When gaseous SbMe2(NEtMe) (name: (ethylmethylamido)dimethylantimony) is calculated with CCSD(T)//ωB97X-D3(BJ) (remark: not checked against measurements), the first vertical ionization energy is 7.84 eV and the AIE is 7.24 eV.
We ran binary-encounter-Bethe (BEB) theory on G0W0 levels//ωB97X-D3(BJ) on gaseous GeF3Cl (name: chlorotrifluorogermane) (remark: not checked against measurements) and found that its E(σ_max) for electron-impact ionization is 97 eV.
We ran DD-PBE0 on H interstitial in amorphous In-La-O (In:La = 5:1) (average over sites) (remark: a learned potential made the glass; not checked against measurements; a larger cell would probably lower r2SCAN's barrier at some sites) and found that its lowest single-hop barrier from metal-bound H to hydroxyl, charge state -1 is 1.19 eV.
When a C atom (in C6H17HfN2O; bonded to 3 H and N; one of 2 alike) of the adsorbed product of the step O-Hf(NEtMe)3* + H2O → O-Hf(NEtMe)2(OH)* + HNEtMe (earlier: Hf(NEtMe)4 binds at O-H and loses NEtMe as HNEtMe) on amorphous HfO2 with 6.7 OH per nm² (coverage 0.84 per nm²) is calculated with r²SCAN+rVV10 (remark: one small patch, and a learned potential made the glass; the product may have lower forms), the smallest bond length d(C–H) is 1.09 Å, the largest bonded C–H distance is 1.10 Å, the length of the C–N bond is 1.45 Å and the Δz above the uppermost heavy atom of the adsorbate-free surface is 1.9 Å.
When a hydrogen interstitial (Hᵢ) in zinc telluride (ZnTe) (spin magnetic moments of 1 and 0 μB in charge states 0 and -1, respectively) is calculated with DFT-HSE06 (remark: one charge is never the lowest (negative U); one vibration describes it poorly; such barriers missed their lab check, and real ones can be far lower), the classical barrier for electron capture at charge state 0 (configuration-coordinate diagram) is 0.10 eV.
We ran rev-vdW-DF2 on r²SCAN+rVV10 geometries on the reaction Si-O + H2 → Si-H + H-O of one molecule with one Si-O bond in amorphous SiOₓ with x = 1.5 (modelled as Si44O66) (at one 1.66 Å bond picked for a low transition state, with the attacked Si bonded to 3 O and 1 Si, and the leaving O to 2 Si at an angle of 121° to the bond) (remark: barely checked against measurements; the glass is a bond-switching model; probably about 0.2 eV too low, to judge by coupled cluster on molecules) and found that its energy of the transition state with respect to the separated reactants (free molecule and glass) is 1.98 eV and its reaction barrier measured from the molecule's most stable state beside the bond is 2.02 eV.
We ran ωB97M-V//r²SCAN+rVV10 on the ligand transfer F* + CH3COOH → CH3COO* + HF, which hands CH3COO to a top Zr atom (originally bonded to 6 F) on β-ZrF₄(100) surface (surface area of 1.54 nm² per cell) (remark: r2SCAN+rVV10 missed its lab check on barriers; a lower path may exist; the product has a lower form) and found that its overall activation energy with desorption included, taken as the largest climb from any state to a later one is 1.90 eV.
We ran DFT-r2SCAN on an O atom (bonded to 2 Ga and 1 Zn; 2.38 Å from the defect) at an O vacancy (charge 0; the missing O was bonded to 2 In and 1 Ga; nearest metals Ga at 1.5 Å, In at 2.4 Å, In at 2.5 Å, Zn at 2.9 Å and Ga at 2.9 Å) in amorphous indium gallium zinc oxide with an atomic ratio of In:Ga:Zn = 2:3:1 (remark: such values missed their lab check; a learned potential made the glass) and found that its ¹⁷O quadrupole coupling constant (C_Q) is 5.29 MHz and its quadrupolar asymmetry is 0.74.
We ran r²SCAN on HSE06 geometries on a calcium–silicon defect pair (Ca_{Ga}–Si_{Ga}) in gallium mononitride (GaN) (charge +1, spin 1/2, about C1 symmetry, nucleus: Ga with 4 N at 1.93 to 1.96 Å, 1.96 Å from the atom with the most spin) (remark: the isotropic part lacks core polarization; in a test radical the isotropic part was over 25% off the all-electron value) and found that its isotropic hf interaction constant a of ⁶⁹Ga is -93.3 MHz and its dipolar hyperfine coupling T(⁶⁹Ga) (A∥ = A_iso + 2T) is 2.33 MHz.
We ran rev-vdW-DF2 on an ordered monolayer of the alcohol C12H26O (R-OH → RO* + H*, R = dodecyl, H* on a surface anion) on alpha-phase Al₂O₃ with a clean exposed (11̄02) plane (grafting density 2.74 molecules/nm², 2 per simulation cell) (remark: this kind of calculation missed its lab check; such changes were mostly too negative) and found that its work function shift ΔΦ on coating (vacuum-level step, excluding band bending) is -0.69 eV.
We ran r²SCAN+rVV10 on a restructured amorphous InGaZnO₄ surface bearing OH groups following uptake of 5.2 HCl per nm² (surface area of 1.16 nm² per cell) (remark: a rebuilt layer, which a real surface needn't reach; one patch of a glass that a learned potential made) and found that its ⟨q_Bader⟩, added Cl, CN_Zn = 1 is -0.66 e and its d_Cl-Zn (avg.), added Cl bound to 1 Zn is 2.194 Å.
When the reaction IrF6* → IrF5* + F* on Si-terminated IrSi(011) (axes b < a < c) precovered with 7.6 I per nm² (1.57 nm² cell) is calculated with harmonic transition-state theory on rev-vdW-DF2 (remark: this method missed its lab check on clean surfaces' barriers; the layer rearranges into a higher form than its reference, and a lower one may exist; any barrier to entering the layer is left out; may be too fast, as any rise to the separated fragments isn't counted), the log10 of the reactive uptake coefficient at 300 °C, excluding site blocking by the layer is 0.0.
When the W knock-on in tungsten(IV) sulfide (WS₂) (2H polytype (6 S neighbours), 150-atom box at 0 K on the r2SCAN+rVV10 lattice, knock-on velocity parallel to [0.69 0.31 -1 -0.51], 31° from head-on at a bonded neighbour, clearing the S atom 2.1 Å ahead by 1.2 Å, single 17.2 eV knock-on run) is calculated with PBEsol on r²SCAN geometries (remark: not checked against measurements), the stored defect energy after relaxation is 9.24 eV.
When a Si vacancy (charge +2; 6.4 Å into the 4H-SiC from the interface at the C face (000-1) of 4H-SiC; nearest its centre are C at 0.5 Å, C at 1.6 Å and C at 1.6 Å) in a stack of SiO₂ on 4H-SiC(0001) and (000-1) is calculated with PBEsol on HSE06 geometries (remark: atoms' shifts narrowly missed their lab check; one small model of the interface; atoms move off their sites), the defect-induced initial-state C 1s core-level shift for one atom 0.5 Å from the defect center is 4.22 eV, the initial-state C 1s BE shift due to the defect for the atom with the lower of 2 distinct values 1.6 Å from its center is 1.81 eV, the mean initial-state C 1s core-electron binding energy shift (ΔCEBE) induced by the defect on 2 atoms lying 1.6 Å from its centre, the higher in value of 2 classes at that radius is 1.89 eV, the mean initial-state Si 2p core-electron binding energy shift (ΔCEBE) induced by the defect on 5 atoms lying 3.0 Å from its centre, the lower in value of 2 classes at that radius is 0.85 eV, the change in Si 2p binding energy on introducing the defect (initial-state model, single atom, higher in value of 2 kinds of site 3.0 Å from the defect centre) is 0.90 eV and the defect-induced initial-state C 1s core-level shift for one atom 3.1 Å from the defect center is 0.98 eV.
We ran HSE06//r²SCAN+rVV10 on the removal of one surface atom as GeCl(g) on Ge(100)-(2×1) whose dimer atoms each bear one Cl, after 12.5 O per nm² have adsorbed (surface area of 1.28 nm² per cell) (remark: not checked against measurements; a rebuilt layer, which a real surface needn't reach; an upper bound) and found that its removal energy at the easiest site found, with any ligands taken from the surface is 3.89 eV.
We ran DFT-r2SCAN on a Ga atom (with a share of the trapped electrons; neighbours O at 1.88, 1.94, 1.98 and 2.15 Å; nearest metal In at 2.59 Å; 2.0 Å from the defect) at an O vacancy holding one H (charge -1; as H on metal; the missing O was bonded to 1 In, 1 Ga and 2 Zn; nearest metals Zn at 1.9 Å, Zn at 2.0 Å, Ga at 2.0 Å, In at 2.2 Å and Zn at 2.8 Å) in amorphous indium gallium zinc oxide with an atomic ratio of In:Ga:Zn = 1:3:6 (remark: a learned potential made the glass; it may ionize in a larger cell; metals trap two of the electrons, and in HSE06 such forms are almost never as stable as charge +1) and found that its change in s-orbital occupation in the atomic sphere relative to the same atom in the defect-free structure is 0.09.